Simulation summary

bixbyite In2O3, Si_In–Al_In complex, charge +1, on the In site with 6 O at 2.18 Å and the In site with 6 O at 2.13 to 2.23 Å, atom: Al with 5 O at 1.84 to 1.96 Å, part of the defect by r²SCAN ΔSCF (remark: such values missed their lab check, which had only other elements) → core-level Al 2p binding-energy shift (relative to Al on In's site at charge 0) 0.13 eV, initial-state part of the Al 2p shift (relative to Al on In's site at charge 0) 0.10 eV, final-state (screening) part of the Al 2p shift (relative to Al on In's site at charge 0) 0.03 eV
monoclinic ZrO2 (space group P21/c), vacancy of O next to interstitial H, charge -1, on the O site with 4 Zr at 2.15 to 2.27 Å, atom: Zr with 1 H at 1.99 Å and 6 O at 2.09 to 2.29 Å, 2.0 Å from the defect by HSE06 ΔSCF on r²SCAN geometries (remark: such values missed their lab check, which had only other elements) → core-level Zr 3d binding-energy shift (relative to the perfect crystal) -1.72 eV
gaseous CF3CF=CHF, name: (Z)-1,2,3,3,3-pentafluoropropene by ωB97X-D3(BJ) → zero-point energy 1.161 eV
Al(CH3)2ClF adsorbate on the Al/Ir-terminated IrAl(110) facet by rev-vdW-DF2 (remark: some starts fell apart, so it may be short-lived) → Al-F bond length within the adsorbate 1.68 Å
GaN, Rh_Ga, in its lowest form at each charge by DD-r²SCAN (remark: not checked against measurements) → relaxation volume (charge 0) 4.2 Å³, slope of the formation energy with tensile biaxial strain in the (001) plane (charge 0) -159 meV/%, slope of the formation energy with tensile strain under uniaxial stress along [100] (charge 0) -54 meV/%
gaseous WHF2⁻, triplet, anion of: difluorohydridotungsten by ωB97M-V//ωB97X-D3(BJ) (remark: the singlet is spin-contaminated, so the true gap may differ much; a ground state's spin is unsure) → electronic energy of the singlet relative to the triplet 0.09 eV
zinc-blende InP (space group F-43m), Bi on In's site, neutral, 1e20 defects/cm³ by r²SCAN + T-matrix and Boltzmann transport (remark: this method missed its lab check) → mean phonon-defect scattering rate from the mass change alone (0.5 THz) 0.038 ns⁻¹, mean phonon-defect scattering rate from the mass change alone (1 THz) 1.3 ns⁻¹, mean phonon-defect scattering rate from the mass change alone (1.5 THz) 36 ns⁻¹, mean phonon-defect scattering rate from the mass change alone (2 THz) 25 ns⁻¹, mean phonon-defect scattering rate from the mass change alone (3 THz) 14 ns⁻¹
the coincidence interface of Cu(111) with N-terminated WC-type TaN(0001), matched at 4:3 surface cells, rotated by 30°, TaN strained by -0.6% and -0.6% by r²SCAN (remark: not checked against measurements; an idealized interface) → work of cleaving inside the Cu, leaving its interfacial layer attached 3.32 J/m²